The Cl$_{\mathrm{Se}}$ defect in 2H-tungsten diselenide (2H polytype, at the measured lattice, charge +1, atom: Se with 3 W at 2.53 Å and 1 Cl at 3.24 Å, 3.2 Å from the defect) was studied in DFT (r2SCAN), where its ground-state q$_{Bader}$(Se) equals -0.52 e and its Δq$_{Bader}$(Se) relative to the pristine bulk equals 0.02 e.